| Compound | Case | Method | Remark | Distance between Pd and its nearest neighbor Se in the +1 charge state [Å] |
|---|---|---|---|---|
| 2H-MoSe₂ | Pd at an interstitial site (Pdᵢ) | HSE | this charge state isn't settled | 2.33 |